First-principles data

We ran r2SCAN meta-GGA on MgPtO3(11-20) (#161) (7.7 Å film) and found that its VBM depth below vacuum is 6.26 eV. We ran PET-OMat-S (machine-learned potential) on Ba2FeCu3Ga10 (#8) and found that its ΔH_f is -0.26 eV per atom. When P substituting for Se in Ge4SeTe3 (Cm) (1 in 4) is calculated with DFT (PBEsol), the substitutional energy is 0.81 eV. We ran r2SCAN+rVV10 on Zn substituting for Al (site 2 of 3) in ScGa3Al3N7 (Cm) (1 in 9) and found that its net magnetic moment of the simulation cell (spin only) is 1 Bohr magnetons and its largest atomic spin magnetic moment is 0.293 Bohr magnetons. We ran r2SCAN+rVV10 on Ir substituting for Cr in TiCr2 (Fd-3m) (1 in 16) and found that its density of states within about 0.4 eV of the Fermi energy is 0.633 states/eV per atom. When VSnO4(100) (#109) (9.8 Å film) is calculated with r2SCAN meta-GGA, the net magnetization is 0.17 μB/atom. We ran DFT (PBEsol) on the (11-20) surface of Sc4PtNi2Au (R-3m) (6.8 Å film) and found that its specific surface energy is 1.36 J m-2. When AgSbSe (Pnma) is calculated with r2SCAN+rVV10+SOC (remark: doubtful: it includes the strain energy of another functional's geometry), the ΔH_f is -0.08 eV per atom. We ran r2SCAN+rVV10 on a neutral V_{Ge} center in SnGeBi2Te5 (#160) (36-atom cell, from the pure elements) and found that its ΔE_f is 1.18 eV. When ordered K0.5Li0.5CuCl2(010) (#23) (11.0 Å film) is calculated with DFT (PBEsol), the specific surface energy is 0.10 J m-2. We ran HSE06+D3 on a two-dimensional (2D) nanosheet of TlOCl (#59) (3 layers) and found that its cleavage energy is 0.16 J m-2. We ran r2SCAN meta-GGA on a Cd_{In} center (site 4 of 5) in In5Ga2As7 (#8) (1 in 15) and found that its calculated E_LUMO − E_HOMO is 0.000 eV. We ran r2SCAN meta-GGA on a neutral Li interstitial in LaCoO3 (R-3c) (40-atom cell) and found that its net magnetic moment of the simulation cell (spin only) is 11 Bohr magnetons and its largest atomic spin magnetic moment is 2.789 Bohr magnetons. We ran SevenNet-0 (machine-learned potential) on a neutral V_{Te} center (site 1 of 2) in Pb5HgTe6 (#12) (36-atom cell, from the pure elements) (remark: doubtful: the cell's symmetry or starting geometry may have kept it from a lower structure) and found that its ΔE_f is 0.71 eV. When Hf3Zr2V3N8 (#160) is calculated with PBEsol+DMFT, the largest long-lived d-shell local moment in the paramagnetic state is 1.934 Bohr magnetons and the largest unscreened (instantaneous) d-shell local moment is 2.427 Bohr magnetons. We ran DFT (PBEsol) on a neutral Mg interstitial in Mg2VIn3S8 (R-3m) (28-atom cell) and found that its density of states within about 0.4 eV of the Fermi energy is 0.215 states/eV per atom, its spin polarization P close to the Fermi level is 67.78 %, its net magnetic moment of the simulation cell (spin only) is 5.468 Bohr magnetons and its largest atomic spin magnetic moment is 2.129 Bohr magnetons. We ran PET-OMat-S (machine-learned potential) on a neutral V_{C} center (site 1 of 2) in Ti5C4O (#166) (40-atom cell, from the pure elements) and found that its ΔE_f is 1.59 eV. We ran r2SCAN meta-GGA on Cu2ZnSiTe4 (#1) and found that its CBM effective mass is 0.15 m₀. When Hf2Mo3Ge4(010) (#14) (10.2 Å film) is calculated with HISS, the work function is 3.78 eV. When a Cd_{Sr} center in Sr2SnO4 (#138) (1 in 8) is calculated with N12, the substitutional energy is 3.93 eV. We ran PET-OMAD-S (machine-learned potential) on the (100) surface of CaAuCuGe2 (I-4m2) (6.3 Å film) and found that its specific surface energy is 0.93 J m-2. When VAu(010) (#11) (8.2 Å film) is calculated with HSE06 hybrid DFT (remark: doubtful: it includes the strain energy of another functional's geometry), the specific surface energy is 1.21 J m-2. We ran SevenNet-l3i5+D3(BJ) (machine-learned potential) on BaSrPt(110) (#216) (5.3 Å film) and found that its specific surface energy is 0.37 J m-2. We ran HSE06 hybrid DFT on Al2AsBi(110) (#122) (4.3 Å film) and found that its calculated bandgap energy is 2.12 eV.